DFT results

According to DFT (r2SCAN), LaYTeO6 (space group P212121, No. 19) (without spin polarization) has an enthalpy of formation of -2.8 eV/atom.

At the DFT (r2SCAN) level, Lu5Sc2NbSn16 (space group P-1, No. 2) shows an enthalpy of formation of -0.4 eV/atom.